Computed values

According to transition-state theory with Eckart tunneling on ωB97M-V//ωB97X-D3(BJ), the gas-phase abstraction Ir(EtCp)(cod) + CH3 → Ir(cyclo[C(CHCH3)CHCHCHCH])(cod) + CH4 (cod: 1,5-cyclooctadiene) (remark: not checked against measurements) has a base-10 logarithm of the limiting high-pressure rate constant k∞ in cm³ molecule⁻¹ s⁻¹ at 100 °C of -18.2, a base-10 logarithm of the limiting high-pressure rate constant k∞ in cm³ molecule⁻¹ s⁻¹ at 200 °C of -17.3, a base-10 logarithm of the limiting high-pressure rate constant k∞ in cm³ molecule⁻¹ s⁻¹ at 300 °C of -16.7 and a base-10 logarithm of the limiting high-pressure rate constant k∞ in cm³ molecule⁻¹ s⁻¹ at 400 °C of -16.1.
At the transition-state theory with Eckart tunneling on ωB97M-V//ωB97X-D3(BJ) level, the gas-phase oxidative addition Ir(acac)(CO) + CH3OH → IrH(CH3O)(acac)(CO) (acac: acetylacetonate) (remark: this method missed its lab check on rates; overstated, as the saddle lies below the reactants; may be far slower at low pressure) shows a base-10 logarithm of the limiting high-pressure rate constant k∞ in cm³ molecule⁻¹ s⁻¹ at 100 °C of -9.5, a base-10 logarithm of the limiting high-pressure rate constant k∞ in cm³ molecule⁻¹ s⁻¹ at 200 °C of -10.1, a base-10 logarithm of the limiting high-pressure rate constant k∞ in cm³ molecule⁻¹ s⁻¹ at 300 °C of -10.8 and a base-10 logarithm of the limiting high-pressure rate constant k∞ in cm³ molecule⁻¹ s⁻¹ at 400 °C of -11.3.
At the transition-state theory with Eckart tunneling on PW6B95-D3(BJ)//ωB97X-D3(BJ) level, the gas-phase reaction CoCp(CO)2 + SiH(NH2)3 → CoH(CO)2 + Si(NH2)3(cyclo[CHCHCHCHCH]) (second reactant: a molecular model of a hydride on nitride; surface modeled: silicon nitride) (remark: not checked against measurements; another of the model's groups binds in the highest saddle, which may lie too low; needs a change of spin, so may be far slower) shows a log10 k (k in cm³ molecule⁻¹ s⁻¹, 100 °C, triplet path, high-pressure limit) of -33.9, a log10 k (k in cm³ molecule⁻¹ s⁻¹, 200 °C, triplet path, high-pressure limit) of -28.7, a log10 k (k in cm³ molecule⁻¹ s⁻¹, 300 °C, triplet path, high-pressure limit) of -26.2 and a log10 k (k in cm³ molecule⁻¹ s⁻¹, 400 °C, triplet path, high-pressure limit) of -24.5.
According to transition-state theory with Eckart tunneling on PBE0-D3(BJ)//ωB97X-D3(BJ) (ωB97X-V for some structures), the gas-phase protolysis MoF6 + HCOOH → Mo(HCOO)F5 + HF (remark: the same calculation in ωB97M-V missed its lab check on rates) has a base-10 logarithm of the limiting high-pressure rate constant k∞ in cm³ molecule⁻¹ s⁻¹ at 100 °C of -20.4, a base-10 logarithm of the limiting high-pressure rate constant k∞ in cm³ molecule⁻¹ s⁻¹ at 200 °C of -19.0, a base-10 logarithm of the limiting high-pressure rate constant k∞ in cm³ molecule⁻¹ s⁻¹ at 300 °C of -18.1 and a base-10 logarithm of the limiting high-pressure rate constant k∞ in cm³ molecule⁻¹ s⁻¹ at 400 °C of -17.4.